r²SCAN gives an O atom (bonded to 4 Ga at 1.89 to 2.12 Å) in amorphous Ga-Zn oxide (Ga:Zn = 5:1) (defect-free, quenched sample 2) (remark: such values missed their lab check; a learned potential made the glass) a C_Q(¹⁷O) of 2.22 MHz and an electric field gradient asymmetry parameter of 0.54.
B2GP-PLYP-D3(BJ)//ωB97X-D3(BJ) gives the gas-phase ion-pair formation e⁻ + SiH3(dmae) → SiH3⁻ + dmae⁺ (rearranged) + e⁻ (dmae: 2-dimethylaminoethoxo) (remark: not checked against measurements) a thermodynamic threshold (T = 0 K) of 8.27 eV.